1. MgCuZnCdSe4 (I-4), at 2 GPa: r2SCAN meta-GGA density of states within about 0.2 eV of the Fermi energy 0.656 states/eV per atom
2. Sn₂AsS (R3̄m, rhombohedral), -3.6% uniaxial strain along [11-20]: DFT-LDA density of states within about 0.2 eV of the Fermi energy 0.470 states/eV per atom, mean Fermi velocity ⟨vF⟩ 7.244 10⁵ m/s, uniaxial tensile stress (negative in compression) -2.383 GPa
3. SnGe (P3m1, trigonal): DFT-LDA density of states within about 0.2 eV of the Fermi energy 0.154 states/eV per atom
4. W₃N (P6₃22, hexagonal), on the lattice of Ti3N: DFT (PBEsol) density of states within about 0.2 eV of the Fermi energy 0.533 states/eV per atom
5. Al₂ZnY₃ (P4/mmm, tetragonal): DFT (PBEsol) density of states within about 0.2 eV of the Fermi energy 0.533 states/eV per atom, isotropic shear modulus μ (Hill approximation) 40.83 GPa, Young's modulus E in the Hill approximation 102.1 GPa, elastic stiffness coefficient c11 97.71 GPa, elastic stiffness coefficient c12 49.31 GPa, elastic stiffness coefficient c13 57.20 GPa
6. ZnCo₃ (P4/mmm, tetragonal): r²SCAN+SOC density of states within about 0.2 eV of the Fermi energy 0.516 states/eV per atom, highest spin moment of any atom 1.880 Bohr magnetons, max. abs. orbital moment on a single atom 0.079 Bohr magnetons
7. Ta3Nb4 (I4/mmm): HSE06 hybrid DFT density of states within about 0.2 eV of the Fermi energy 1.139 states/eV per atom
8. Zn₂RuY₂ (I4/mmm, tetragonal), on the lattice of Sc2RuZn2: BEEF-vdW density of states within about 0.2 eV of the Fermi energy 0.404 states/eV per atom
9. antiperovskite GaCr₃N: DFT-LDA density of states within about 0.2 eV of the Fermi energy 0.974 states/eV per atom
10. SrAgIn (Imm2), -1.5% biaxial strain in the (001) plane: r2SCAN meta-GGA density of states within about 0.2 eV of the Fermi energy 0.564 states/eV per atom, elastic strain energy 2.850 meV per atom, half-trace of the in-plane stress tensor (compression negative) -1.033 GPa
11. Cr3Si-type PtTi₃, +3% shear strain between [001] and [110]: DFT (PBEsol) density of states within about 0.2 eV of the Fermi energy 1.206 states/eV per atom, elastic strain energy 2.301 meV per atom, τ 1.702 GPa
12. Ti₇Ge (Pm3̄, cubic): r2SCAN meta-GGA density of states within about 0.2 eV of the Fermi energy 1.492 states/eV per atom
13. Al₃GaBSb₅ (R3m, rhombohedral): DFT-LDA density of states within about 0.2 eV of the Fermi energy 0.032 states/eV per atom
14. La2InNiB2N2 (P-4m2): r2SCAN meta-GGA density of states within about 0.2 eV of the Fermi energy 0.320 states/eV per atom
15. MgScTiCSn (Pmmm, orthorhombic), +2.25% uniaxial strain along [010], other dimensions held: r2SCAN meta-GGA density of states within about 0.2 eV of the Fermi energy 0.567 states/eV per atom, elastic strain energy 5.022 meV per atom, uniaxial tensile stress (negative in compression) 4.046 GPa
16. Ba2YZrO6 (C2/m), -2.4% biaxial strain in the (001) plane: DFT (PBEsol) density of states within about 0.2 eV of the Fermi energy 0.994 states/eV per atom, elastic strain energy 10.25 meV per atom, half-trace of the in-plane stress tensor (compression negative) -4.560 GPa
17. In₂CuAgNi₂ (P3m1, trigonal), -2% biaxial strain in the (11-20) plane: AM05 density of states within about 0.2 eV of the Fermi energy 0.473 states/eV per atom
18. Rh₂BaSb (R3̄m, rhombohedral): DFT (PBEsol) density of states within about 0.2 eV of the Fermi energy 0.421 states/eV per atom, mean Fermi velocity ⟨vF⟩ 4.247 10⁵ m/s, isotropic shear modulus μ (Hill approximation) 26.25 GPa, Young's modulus E in the Hill approximation 69.93 GPa, elastic stiffness coefficient c11 156.2 GPa, elastic stiffness coefficient c12 68.42 GPa
19. NiBi2 (C2/m), at 1 GPa: SG4 density of states within about 0.2 eV of the Fermi energy 0.442 states/eV per atom
20. WInO₄ (Cmmm, orthorhombic): r2SCAN meta-GGA density of states within about 0.2 eV of the Fermi energy 0.183 states/eV per atom
21. PtLaAs (P6₃/mmc, hexagonal): mBEEF (remark: doubtful) density of states within about 0.2 eV of the Fermi energy 0.303 states/eV per atom
22. Nb₂Mo₂CN₃ (Pmm2, orthorhombic), on the lattice of Ta2Nb2CN3: SCAN density of states within about 0.2 eV of the Fermi energy 0.277 states/eV per atom
23. Pt₃Nb (P6₃/mmc, hexagonal), on the lattice of NbIr3: HSE06 hybrid DFT density of states within about 0.2 eV of the Fermi energy 0.412 states/eV per atom
24. Heusler Co₂FeGe, +2.4% uniaxial strain along [110]: DFT-LDA density of states within about 0.2 eV of the Fermi energy 1.361 states/eV per atom, mean Fermi velocity ⟨vF⟩ 1.974 10⁵ m/s, near-EF spin polarization -67.00 %, highest spin moment of any atom 2.536 Bohr magnetons, elastic strain energy 1.732 meV per atom, uniaxial tensile stress (negative in compression) 3.182 GPa
25. Ag₄CaP₂ (Cmmm, orthorhombic), +1.6% biaxial strain in the (001) plane, other dimensions held: vdW-DF-C09 density of states within about 0.2 eV of the Fermi energy 0.263 states/eV per atom, elastic strain energy 5.928 meV per atom, half-trace of the in-plane stress tensor (compression negative) 3.130 GPa
26. IrRu₂W (Cmcm, orthorhombic): DFT-LDA density of states within about 0.2 eV of the Fermi energy 0.652 states/eV per atom
27. GeSi₂C₂Sn (P3m1, trigonal): DFT-LDA density of states within about 0.2 eV of the Fermi energy 0.146 states/eV per atom
28. TiY₃N₄ (Cmmm, orthorhombic): r2SCAN meta-GGA density of states within about 0.2 eV of the Fermi energy 0.202 states/eV per atom
29. Mo₅Ta (Cmmm, orthorhombic), at 5 GPa: r2SCAN meta-GGA density of states within about 0.2 eV of the Fermi energy 0.467 states/eV per atom
30. PdRh₂Si₂ (P4/mbm, tetragonal): DFT (PBEsol) density of states within about 0.2 eV of the Fermi energy 0.390 states/eV per atom, isotropic shear modulus μ (Hill approximation) 78.33 GPa, Young's modulus E in the Hill approximation 211.5 GPa, elastic stiffness coefficient c11 328.0 GPa, elastic stiffness coefficient c12 215.8 GPa, elastic stiffness coefficient c13 156.4 GPa
31. CuIn (P6₃/mmc, hexagonal), at 20 GPa: DFT (PBEsol) density of states within about 0.2 eV of the Fermi energy 0.395 states/eV per atom, mean Fermi velocity ⟨vF⟩ 10.88 10⁵ m/s
32. NbTiAs (P4/nmm, tetragonal): HSE06 hybrid DFT density of states within about 0.2 eV of the Fermi energy 0.442 states/eV per atom